crystal; symmetry; theory; remark; ΔE_f [eV/atom]
ordered ZnSiSb₀.₅P₀.₅As; C2, no. 5; HSE; doubtful: it includes the strain energy of another functional's geometry; -0.22